Calculations on the calcium cadmium zinc telluride CaCd2ZnTe4 (No. 160) with HSE (remark: without LO-TO splitting) yield a top optical phonon of 221 cm⁻¹.

With r²SCAN, we obtain for Sr6Bi3IBr2 (No. 12) (remark: without LO-TO splitting) a top optical phonon of 135 cm⁻¹.

Calculations on the Ti-Rh compound TiRh5 (No. 65) (uniaxial [001] strain of +2%) with HSE (remark: without LO-TO splitting) yield a top optical phonon of 268 cm⁻¹.

With GGA-PBEsol, we obtain for the Ti-Rh-Cu compound TiRhCu2 (No. 139) (remark: doubtful: differences from other cells or methods may come from unequal k-meshes, smearings or other settings; without LO-TO splitting) a top optical phonon of 263 cm⁻¹.